| Crystal | Space group | System | Method | Remark | Result |
|---|---|---|---|---|---|
| In2CuAu3Sn3 | P3m1 | - | r2SCAN+SOC | - | density of states within about 0.4 eV of the Fermi level 0.332 states/eV per atom |
| Ta2VO6 | C2/m | (010) surface, 7.4 Å film | HSE06 | - | calculated band gap 2.07 eV |
| RuNi2Cu2Al5 | P4/mmm | (110) surface, film thickness 6.3 Å | r2SCAN | - | density of states within about 0.2 eV of the Fermi level 0.475 states/eV per atom |
| Zr4TaN4 | I4/m | (001) surface, 9.2 Å film | rev-vdW-DF2 | - | density of states within about 0.2 eV of the Fermi level 0.372 states/eV per atom |
| Hf4O | R-3 | neutral V_Hf defect (13-fold site), O-rich environment, 30 atoms per supercell | PBEsol | doubtful | defect formation energy 1.64 eV |
| Au4Ag3Cd2 | C2/m | - | r2SCAN | doubtful | density of states within about 0.4 eV of the Fermi level 0.245 states/eV per atom |
| V12Al3Sn | Pmmm | neutral v_Al defect (site 1 of 2), simulation box of 32 atoms | PBEsol | - | density of states within about 0.4 eV of the Fermi level 1.331 states/eV per atom |
| V6FeIr | Pm-3 | - | r2SCAN | - | density of states within about 0.4 eV of the Fermi level 0.716 states/eV per atom |